Calculated properties

AlClI3* dissociation to AlClI2* + I* on the IrAl(110) surface exposing both Al and Ir
functional: RPBE//rev-vdW-DF2
remark: a bond is so stretched that an adsorbate may be little more than its pieces; the saddle has no imaginary mode on a rigid slab; further bonds break past the saddle
activation barrier relative to the adsorbed reactant: 0.02 eV

TiF4* dissociation to TiF3* + F* on the (110) face of the γ phase of TiAl, Al-terminated
functional: r2SCAN+rVV10//rev-vdW-DF2
remark: the same calculation in rev-vdW-DF2 missed its lab check; the slab's lower magnetic state isn't used
activation barrier relative to the adsorbed reactant: 1.24 eV
ETS relative to the gas-phase reactant: -1.65 eV

the reaction Mo(NH)(OH)Cl2* → Mo(NH)Cl2* + OH* on Mo/N-terminated β-Mo2N(001)
functional: rev-vdW-DF2
remark: this method missed its lab check; the program warned about an electronic state
activation barrier relative to the adsorbed reactant: 1.18 eV

CHCHC(a) → CCHC(a) + H(a) on the Al-terminated (110) face of Al3Ti
functional: rev-vdW-DF2
remark: this method missed its lab check
activation barrier relative to the adsorbed reactant: 1.04 eV

dissociation of AlH(hfac)* into AlH* and hfac* on Rh(111), hfac: hexafluoroacetylacetonate
functional: r2SCAN+rVV10//rev-vdW-DF2
remark: the same calculation in rev-vdW-DF2 missed its lab check; only an estimate, as no saddle converged; the slab's lower magnetic state isn't used
activation barrier relative to the adsorbed reactant: 1.85 eV

Ti(NH3)Br2* dissociation into TiBr2* and NH3* on the N/Ti-terminated TiN(100) surface
functional: RPBE//rev-vdW-DF2
activation barrier relative to the adsorbed reactant: 0.34 eV

F-transfer step from adsorbed MoO2F2 to the Mo(110) surface, MoO2F2* → MoO2F* + F*
functional: r2SCAN+rVV10//rev-vdW-DF2
remark: the same calculation in rev-vdW-DF2 missed its lab check; the saddle has no imaginary mode on a rigid slab; it probably has a faster way to split
activation barrier relative to the adsorbed reactant: 0.43 eV
ETS relative to the gas-phase reactant: -4.11 eV

CHC(ads) → C2(ads) + H(ads) on NiSi(010) (Ni/Si termination, b < a < c)
functional: r2SCAN+rVV10//rev-vdW-DF2
remark: the same calculation in rev-vdW-DF2 missed its lab check; the surface itself rearranges
activation barrier relative to the adsorbed reactant: 0.98 eV

IrH(PF3)2* → IrH(PF3)* + PF3* on Ir(111)
functional: rev-vdW-DF2
remark: this method missed its lab check; the saddle has no imaginary mode on a rigid slab
activation barrier relative to the adsorbed reactant: 0.41 eV

reaction Al(hfac)I* → Al(hfac)* + I* on Al-terminated θ-CuAl2(001), hfac: hexafluoroacetylacetonate
functional: r2SCAN+rVV10//rev-vdW-DF2
remark: the same calculation in rev-vdW-DF2 missed its lab check
activation barrier relative to the adsorbed reactant: 0.82 eV

H-transfer step from adsorbed CH3N(CH2)NH2 to the Co(0001) surface, CH3N(CH2)NH2* → CH3N(CH)NH2* + H*
functional: RPBE//rev-vdW-DF2
activation barrier relative to the adsorbed reactant: 0.61 eV

the reaction SiCl3OH* → SiCl3* + OH* on Si-terminated tetragonal MoSi2(112)
functional: r2SCAN+rVV10//rev-vdW-DF2
remark: the same calculation in rev-vdW-DF2 missed its lab check
activation barrier relative to the adsorbed reactant: 0.93 eV
ETS relative to the gas-phase reactant: 0.34 eV

H-transfer step from adsorbed CCHCHCHC to the Ni(111) surface, CCHCHCHC* → CCHCCHC* + H*
functional: r2SCAN+rVV10//rev-vdW-DF2
remark: the same calculation in rev-vdW-DF2 missed its lab check
activation barrier relative to the adsorbed reactant: 1.12 eV

NHCHCHN* dissociation to NCHCHN* + H* on the NiAl(110) surface exposing both Al and Ni
functional: rev-vdW-DF2
remark: this method missed its lab check
activation barrier relative to the adsorbed reactant: 1.08 eV

Br–H bond cleavage in adsorbed HBr, leaving Br* and H*, on Al3Ta(110) with Al termination
functional: rev-vdW-DF2
remark: this method missed its lab check
activation barrier relative to the adsorbed reactant: 0.07 eV
ETS relative to the gas-phase reactant: -0.24 eV

CH3CH(CH3)C(CH3)CH3(a) → CH3C(CH3)C(CH3)CH3(a) + H(a) on the Al-terminated (100) face of RuAl
functional: optB88-vdW//rev-vdW-DF2
remark: the same calculation in rev-vdW-DF2 missed its lab check
activation barrier relative to the adsorbed reactant: 0.98 eV

CH3CH2C(ads) → CH3CHC(ads) + H(ads) on TiSi(210) (Si termination, b < c < a setting)
functional: optB88-vdW//rev-vdW-DF2
remark: the same calculation in rev-vdW-DF2 missed its lab check
activation barrier relative to the adsorbed reactant: 0.59 eV

the reaction CCN* → C2* + N* on Si-terminated TaSi2(10-12)
functional: RPBE//rev-vdW-DF2
remark: the surface itself rearranges
activation barrier relative to the adsorbed reactant: 1.23 eV

reaction RuCp2* → Ru(Cp)* + (Cp)* on Ru(10-15)
functional: optB88-vdW//rev-vdW-DF2
remark: the same calculation in rev-vdW-DF2 missed its lab check; DFT didn't follow the whole path
activation barrier relative to the adsorbed reactant: 0.21 eV
ETS relative to the gas-phase reactant: -3.10 eV

dissociation step *CH3C → *CH3 + *C on the Si-terminated (110) facet of Mo5Si3
functional: RPBE//rev-vdW-DF2
activation barrier relative to the adsorbed reactant: 2.60 eV

SiF2* dissociation to SiF* + F* on the Ti5Si3(0001) surface exposing both Si and Ti
functional: optB88-vdW//rev-vdW-DF2
remark: the same calculation in rev-vdW-DF2 missed its lab check; the program warned about an electronic state; the barrier may be too low, as DFT didn't follow the whole path
activation barrier relative to the adsorbed reactant: 0.55 eV
ETS relative to the gas-phase reactant: -2.11 eV

reaction AlH(acac)* → Al(acac)* + H* on Cu(111), acac: acetylacetonate
functional: optB88-vdW//rev-vdW-DF2
remark: the same calculation in rev-vdW-DF2 missed its lab check
activation barrier relative to the adsorbed reactant: 0.26 eV

elementary step N2H4* → NH2NH* + H* on the N-terminated (10-11) surface of ε-phase TaN
functional: optB88-vdW//rev-vdW-DF2
remark: the same calculation in rev-vdW-DF2 missed its lab check
activation barrier relative to the adsorbed reactant: 0.53 eV
ETS relative to the gas-phase reactant: -1.52 eV

dissociation step SiIN(CH3)2(a) → N(CH3)2(a) + SiI(a) on the Si-terminated C49-TiSi2(021) slab (bulk cell with a < c < b)
functional: rev-vdW-DF2
remark: this method missed its lab check
activation barrier relative to the adsorbed reactant: 0.27 eV

carbon-depositing step CHC* → CH* + C* on mixed cobalt/silicon-terminated CoSi(100)
functional: RPBE//rev-vdW-DF2
activation barrier relative to the adsorbed reactant: 1.78 eV

CH3Cl* ⟶ CH3* + Cl* at the Si-terminated (011) facet of IrSi (lattice constants b < a < c)
functional: RPBE//rev-vdW-DF2
activation barrier relative to the adsorbed reactant: 0.86 eV
ETS relative to the gas-phase reactant: 0.92 eV

SiH3N(CH3)2_ads → SiH2N(CH3)2_ads + H_ads step on the Ru/Si-terminated surface of CsCl-type RuSi(110)
functional: r2SCAN+rVV10//rev-vdW-DF2
remark: the same calculation in rev-vdW-DF2 missed its lab check; the saddle has no imaginary mode on a rigid slab; it probably has a faster way to split
activation barrier relative to the adsorbed reactant: 0.17 eV
ETS relative to the gas-phase reactant: -2.15 eV

the reaction Ni(CH2CHCH2)* → Ni(CH2CHCH)* + H* on Ni-terminated δ-Ni2Si(100) (axes b < a < c)
functional: rev-vdW-DF2
remark: this method missed its lab check
activation barrier relative to the adsorbed reactant: 0.77 eV

Br-transfer step from adsorbed WHBr to the W(110) surface, WHBr* → WH* + Br*
functional: optB88-vdW//rev-vdW-DF2
remark: the same calculation in rev-vdW-DF2 missed its lab check
activation barrier relative to the adsorbed reactant: 0.46 eV

reaction RhCp(CO)* → Rh(Cp)* + CO* on Si-terminated MnP-type RhSi(011) (axes b < a < c)
functional: rev-vdW-DF2
remark: this method missed its lab check
activation barrier relative to the adsorbed reactant: 0.05 eV

CoH(PF3)4(a) → Co(PF3)4(a) + H(a) on the Si-terminated (111) face of CoSi2
functional: rev-vdW-DF2
remark: this method missed its lab check
activation barrier relative to the adsorbed reactant: 0.88 eV
ETS relative to the gas-phase reactant: 0.33 eV